Computed values

| Compound | Symmetry | System | Functional | Remark | γ_surf [J/m²] |
|---|---|---|---|---|---|
| K1 La1 S1 Se1(11-20) | No. 160 | film 6.5 angstroms in thickness | r2SCAN+SOC | doubtful: it includes the strain energy of another functional's geometry | 0.73 |